Simulation summary

Calculations on TiTaPdAl3 (Amm2) with r2SCAN+D3(BJ)-ATM yield a formation energy of -0.50 eV/atom.
Calculations on the Pt-In-Sn compound Pt2In2Sn (P-3m1, #164) with PET-MAD-S 1.6 (machine-learned potential) yield a lowest optical phonon at the zone centre (negative if imaginary) of 47.06 cm⁻¹.
Calculations on TaTi3CN3 (P4mm) with GGA-PBEsol yield a bulk modulus of 305 GPa.
With GGA-PBEsol, we obtain for MgCdSe2 (R3m) an energy relative to the P-4m2 structure of 0.44 meV/atom.
With r2SCAN+rVV10, we obtain for LiAu2Si (Fm-3m) a formation energy of -0.26 eV/atom.
Calculations on FeSbO4 (Cmmm) with r2SCAN meta-GGA yield a volume of 11.1 Å³/atom.
Calculations on Sr4PbO5 (I4) with GGA-PBEsol yield a formation energy of -2.47 eV/atom.
With HSE06 hybrid DFT, we obtain for Mg2ZnHg3Se3Te3 (Cm) a computed band gap of 0.84 eV.
With r2SCAN+SOC, we obtain for the Ca-Hf-Zr-Ir compound Ca2HfZr3Ir4 (C222, #21) a density of states within about 0.4 eV of the Fermi level of 0.601 states/eV per atom and an energy of mixing from CaHf2Ir2 and CaZr2Ir2 in the I4/mmm structure of 0.880 meV/atom.
Calculations on barium strontium bismuth oxide (BaSr3Bi2O) (Immm, #71) with r2SCAN meta-GGA yield a hole mass (harmonic mean over directions) of 0.250 m_e and a highest zone-centre vibration of the computed cell of 281.6 cm⁻¹.
Calculations on pyrite-type tin(IV) oxide with DFT-LDA yield a computed smallest direct gap of 1.160 eV. Experimentally, SnO2 (rutile, P42/mnm) has a band gap of 3.5 eV.
Calculations on molybdenum nitride (Mo3N) (P-6m2, #187) with PET-MAD-S 1.6 (machine-learned potential) yield a lowest optical phonon at the zone centre (negative if imaginary) of 37.52 cm⁻¹.
With r2SCAN meta-GGA, we obtain for strontium palladium antimonide (SrPd2Sb) (R-3m, #166) a phonon-limited resistivity at 300 K of 22.6 μΩ cm.
With GGA-PBEsol, we obtain for cooperite (platinous sulfide) ((110) in-plane biaxial strain of -2.4%, no out-of-plane cell relaxation) (remark: without LO-TO splitting) a highest zone-center phonon frequency of 518 cm-1.
Calculations on iron palladium (FePd) (I41/amd, #141) (biaxially strained by +0.5% in the (001) plane) with PET-OMat-S (machine-learned potential) (remark: without LO-TO splitting) yield a highest zone-center phonon frequency of 218 cm-1.
Calculations on InGa3NAs3 (Pm, #6) (biaxially strained by +2% in the (010) plane) with HSE06 hybrid DFT yield a computed band gap of 0.00 eV.
With HSE06 hybrid DFT, we obtain for SrNbNO2 (I4cm, #108) a formation energy of -2.36 eV/atom.
Calculations on In3Al3Sb5As (P3m1, #156) with GGA-PBEsol yield a shear modulus (Hill average) of 23.59 GPa, a Young's modulus (Hill average) of 61.03 GPa, an elastic constant C11 of 83.24 GPa, an elastic constant C12 of 37.13 GPa, an elastic constant C13 of 25.74 GPa and an elastic constant C33 of 99.92 GPa.
With GGA-PBEsol, we obtain for chromium boride (CrB3) (R-3m, #166) a formation energy of -0.29 eV/atom.
Calculations on Co3NiMn4 (Im-3m) with mBEEF yield a density of states within about 0.4 eV of the Fermi level of 0.660 states/eV per atom, a spin polarisation near the Fermi level of 55.42 % and a largest spin moment on one atom of 3.354 μB.
Calculations on caesium titanium bromide (Cs2TiBr6) (Fm-3m, #225) with HSE06 hybrid DFT yield a computed band gap of 2.86 eV. Experimentally, it has a band gap of 1.8 eV (vacancy-ordered perovskite, direct).
With r2SCAN meta-GGA, we obtain for the Ti-In compound TiIn (Pmma, #51) (remark: without LO-TO splitting) a highest zone-center phonon frequency of 225 cm-1.
Calculations on PbSe2O6 (P21/c, #14) with MACE-MPA-0 (machine-learned potential) yield a volume of 17.1 Å³/atom.
Calculations on silver manganese oxide (AgMnO2) (C2/m, #12) (biaxially strained by -2% in the (100) plane) with r2SCAN meta-GGA (remark: not the ground state) yield a lowest optical phonon at the zone centre (negative if imaginary) of 74.84 cm⁻¹.
Calculations on Mg4S3Te (Cm) with PET-OMat-S (machine-learned potential) (remark: without LO-TO splitting) yield a highest zone-center phonon frequency of 332 cm-1.
With HSE06 hybrid DFT, we obtain for BaAuZn2 (R3m) a formation energy of -0.40 eV/atom.
With HSE06 hybrid DFT, we obtain for silver zinc tin telluride (Ag2ZnSnTe4) (I-4, #82) (biaxially strained by +0.75% in the (001) plane) a volume of 32.6 Å³/atom.
With GW (G₀W₀@HSE06), we obtain for In3GaAlN5 (R3m) (-1.5% biaxial strain in the (10-10) plane) a computed band gap of 1.32 eV.
Calculations on the Hf-Zr-Hg compound HfZrHg2 (P4mm, #99) with HSE06 hybrid DFT yield a formation energy of -0.09 eV/atom.
With r2SCAN+rVV10, we obtain for Mg2BiSbO6 (R-3, #148) a hole mass (harmonic mean over directions) of 2.204 m_e.
Calculations on the Rh-Cu-Ga compound RhCu2Ga (P4/mmm, #123) (+3% [110] uniaxial strain) with OFR2 yield a volume of 12.7 Å³/atom.
Calculations on Sc2O2Te (P-3m1, #164) with GGA-PBEsol yield a formation energy of -2.78 eV/atom.